compound & case & theory & remark & result \\
\hline
gas-phase reaction SnH3Et → SnH3 + Et & - & a collision-limit estimate on PBE0-D3(BJ) & not checked against measurements & log10 of an upper bound on the high-pressure rate constant in s⁻¹ (200 °C) -9.7; log10 of an upper bound on the high-pressure rate constant in s⁻¹ (300 °C) -4.8; log10 of an upper bound on the high-pressure rate constant in s⁻¹ (400 °C) -1.3 \\
the gas-phase reaction Sn(SiMe3)Cl3 → SnCl3 + SiMe3 & - & a collision-limit estimate on CCSD(T)//PBE0-D3(BJ) & not checked against measurements & log10 of an upper bound on the high-pressure rate constant in s⁻¹ (200 °C) -14.8; log10 of an upper bound on the high-pressure rate constant in s⁻¹ (300 °C) -8.9; log10 of an upper bound on the high-pressure rate constant in s⁻¹ (400 °C) -4.7 \\
gas-phase reaction Ti(CH2Ph)(NMe2)3 → Ti(NMe2)3 + CH2Ph & - & a collision-limit estimate on PBE0-D3(BJ) & not checked against measurements & log10 of an upper bound on the high-pressure rate constant in s⁻¹ (200 °C) -5.4; log10 of an upper bound on the high-pressure rate constant in s⁻¹ (300 °C) -0.9; log10 of an upper bound on the high-pressure rate constant in s⁻¹ (400 °C) 2.2 \\
gas-phase reaction AsCl2(NH2) → AsCl2 + NH2 & - & a collision-limit estimate on CCSD(T)//PBE0-D3(BJ) & not checked against measurements & log10 of an upper bound on the high-pressure rate constant in s⁻¹ (200 °C) -13.7; log10 of an upper bound on the high-pressure rate constant in s⁻¹ (300 °C) -8.2; log10 of an upper bound on the high-pressure rate constant in s⁻¹ (400 °C) -4.4 \\
gas-phase reaction Si(NMe2)(OH)3 → Si(OH)3 + NMe2 & - & a collision-limit estimate on CCSD(T)//PBE0-D3(BJ) & not checked against measurements & log10 of an upper bound on the high-pressure rate constant in s⁻¹ (200 °C) -27.8; log10 of an upper bound on the high-pressure rate constant in s⁻¹ (300 °C) -19.5; log10 of an upper bound on the high-pressure rate constant in s⁻¹ (400 °C) -13.7 \\
gas-phase reaction InCl2(O2CH) → InCl2 + O2CH & - & a collision-limit estimate on ωB97M-V//PBE0-D3(BJ) & not checked against measurements & log10 of an upper bound on the high-pressure rate constant in s⁻¹ (200 °C) -24.7; log10 of an upper bound on the high-pressure rate constant in s⁻¹ (300 °C) -16.9; log10 of an upper bound on the high-pressure rate constant in s⁻¹ (400 °C) -11.5 \\
gas-phase reaction GaH(NMe2)2 → Ga(NMe2)2 + H & - & a collision-limit estimate on CCSD(T)//PBE0-D3(BJ) & not checked against measurements & log10 of an upper bound on the high-pressure rate constant in s⁻¹ (200 °C) -21.7; log10 of an upper bound on the high-pressure rate constant in s⁻¹ (300 °C) -15.0; log10 of an upper bound on the high-pressure rate constant in s⁻¹ (400 °C) -10.3 \\
the gas-phase reaction GeH3(OiPr) → GeH2(OiPr) + H & - & a collision-limit estimate on r²SCAN-D4//PBE0-D3(BJ) & not checked against measurements & log10 of an upper bound on the high-pressure rate constant in s⁻¹ (200 °C) -19.7; log10 of an upper bound on the high-pressure rate constant in s⁻¹ (300 °C) -13.3; log10 of an upper bound on the high-pressure rate constant in s⁻¹ (400 °C) -8.8 \\
gas-phase reaction Mg(tBu)2 → Mg(tBu) + tBu & - & a collision-limit estimate on r²SCAN-D4//PBE0-D3(BJ) & not checked against measurements & log10 of an upper bound on the high-pressure rate constant in s⁻¹ (200 °C) 2.7; log10 of an upper bound on the high-pressure rate constant in s⁻¹ (300 °C) 5.7; log10 of an upper bound on the high-pressure rate constant in s⁻¹ (400 °C) 7.8 \\
gas-phase reaction HfI3 → HfI2 + I & - & a collision-limit estimate on PBE0-D3(BJ) & not checked against measurements & log10 of an upper bound on the high-pressure rate constant in s⁻¹ (200 °C) -24.0; log10 of an upper bound on the high-pressure rate constant in s⁻¹ (300 °C) -17.1; log10 of an upper bound on the high-pressure rate constant in s⁻¹ (400 °C) -12.2 \\
gas-phase reaction InMe2Et → InMeEt + Me & - & a collision-limit estimate on ωB97M-V//PBE0-D3(BJ) & not checked against measurements & log10 of an upper bound on the high-pressure rate constant in s⁻¹ (200 °C) -11.9; log10 of an upper bound on the high-pressure rate constant in s⁻¹ (300 °C) -6.7; log10 of an upper bound on the high-pressure rate constant in s⁻¹ (400 °C) -3.0 \\
the gas-phase reaction MoCl5(SMe2) → MoCl5 + Me2S & - & a collision-limit estimate on r²SCAN-D4//PBE0-D3(BJ) & not checked against measurements & log10 of an upper bound on the high-pressure rate constant in s⁻¹ (200 °C) 9.3; log10 of an upper bound on the high-pressure rate constant in s⁻¹ (300 °C) 10.8; log10 of an upper bound on the high-pressure rate constant in s⁻¹ (400 °C) 11.9 \\
gas-phase reaction SnCl3(O2CH) → SnCl3 + O2CH & - & a collision-limit estimate on PBE0-D3(BJ) & not checked against measurements & log10 of an upper bound on the high-pressure rate constant in s⁻¹ (200 °C) -16.4; log10 of an upper bound on the high-pressure rate constant in s⁻¹ (300 °C) -10.1; log10 of an upper bound on the high-pressure rate constant in s⁻¹ (400 °C) -5.8 \\
the gas-phase reaction HfCp(OH)3 → HfCp(OH)2 + OH & - & a collision-limit estimate on ωB97M(2)//PBE0-D3(BJ) & not checked against measurements & log10 of an upper bound on the high-pressure rate constant in s⁻¹ (200 °C) -39.5; log10 of an upper bound on the high-pressure rate constant in s⁻¹ (300 °C) -29.6; log10 of an upper bound on the high-pressure rate constant in s⁻¹ (400 °C) -22.7 \\
gas-phase reaction [WO2Cl2]2 → 2 WO2Cl2 & - & a collision-limit estimate on r²SCAN-D4//PBE0-D3(BJ) & not checked against measurements & log10 of an upper bound on the high-pressure rate constant in s⁻¹ (200 °C) 12.0 \\
the gas-phase reaction SnH3I → SnH3 + I & - & a collision-limit estimate on ωB97M-V//PBE0-D3(BJ) & not checked against measurements & log10 of an upper bound on the high-pressure rate constant in s⁻¹ (200 °C) -12.5; log10 of an upper bound on the high-pressure rate constant in s⁻¹ (300 °C) -7.5; log10 of an upper bound on the high-pressure rate constant in s⁻¹ (400 °C) -4.0 \\
the gas-phase reaction Hf(vinyl)(NMe2)3 → Hf(NMe2)3 + vinyl & - & a collision-limit estimate on PBE0-D3(BJ) & not checked against measurements & log10 of an upper bound on the high-pressure rate constant in s⁻¹ (200 °C) -20.8; log10 of an upper bound on the high-pressure rate constant in s⁻¹ (300 °C) -13.9; log10 of an upper bound on the high-pressure rate constant in s⁻¹ (400 °C) -9.0 \\
gas-phase reaction Ru(EtCp)(dmpd) → Ru(EtCp) + dmpd & dmpd: 2,4-dimethylpentadienyl & a collision-limit estimate on PBE0-D3(BJ) & not checked against measurements & log10 of an upper bound on the high-pressure rate constant in s⁻¹ (200 °C) -33.2; log10 of an upper bound on the high-pressure rate constant in s⁻¹ (300 °C) -23.6; log10 of an upper bound on the high-pressure rate constant in s⁻¹ (400 °C) -16.8 \\
gas-phase reaction TaCl5(NCMe) → TaCl5 + MeCN & NCMe: acetonitrile & a collision-limit estimate on PBE0-D3(BJ) & not checked against measurements & log10 of an upper bound on the high-pressure rate constant in s⁻¹ (200 °C) 9.3; log10 of an upper bound on the high-pressure rate constant in s⁻¹ (300 °C) 10.8; log10 of an upper bound on the high-pressure rate constant in s⁻¹ (400 °C) 11.9 \\
gas-phase reaction [Y(OMe)3]2 → 2 Y(OMe)3 & - & a collision-limit estimate on ωB97M-V//PBE0-D3(BJ) & not checked against measurements & log10 of an upper bound on the high-pressure rate constant in s⁻¹ (200 °C) -6.4; log10 of an upper bound on the high-pressure rate constant in s⁻¹ (300 °C) -1.5; log10 of an upper bound on the high-pressure rate constant in s⁻¹ (400 °C) 1.9 \\
the gas-phase reaction [Cu(NEtMe)]2 → 2 Cu(NEtMe) & - & a collision-limit estimate on CCSD(T)//PBE0-D3(BJ) & not checked against measurements & log10 of an upper bound on the high-pressure rate constant in s⁻¹ (200 °C) -9.9; log10 of an upper bound on the high-pressure rate constant in s⁻¹ (300 °C) -4.6; log10 of an upper bound on the high-pressure rate constant in s⁻¹ (400 °C) -0.9 \\
gas-phase reaction [GaCl]2 → 2 GaCl & - & a collision-limit estimate on ωB97M(2)//PBE0-D3(BJ) & not checked against measurements & log10 of an upper bound on the high-pressure rate constant in s⁻¹ (200 °C) 9.9; log10 of an upper bound on the high-pressure rate constant in s⁻¹ (300 °C) 11.0; log10 of an upper bound on the high-pressure rate constant in s⁻¹ (400 °C) 11.8 \\
gas-phase reaction [Zr(OiPr)4]2 → 2 Zr(OiPr)4 & - & a collision-limit estimate on r²SCAN-D4//PBE0-D3(BJ) & not checked against measurements & log10 of an upper bound on the high-pressure rate constant in s⁻¹ (200 °C) 7.9; log10 of an upper bound on the high-pressure rate constant in s⁻¹ (300 °C) 10.7; log10 of an upper bound on the high-pressure rate constant in s⁻¹ (400 °C) 12.7 \\
gas-phase reaction GaMeF2 → GaF2 + Me & - & a collision-limit estimate on CCSD(T)//PBE0-D3(BJ) & not checked against measurements & log10 of an upper bound on the high-pressure rate constant in s⁻¹ (200 °C) -18.8; log10 of an upper bound on the high-pressure rate constant in s⁻¹ (300 °C) -12.4; log10 of an upper bound on the high-pressure rate constant in s⁻¹ (400 °C) -7.9 \\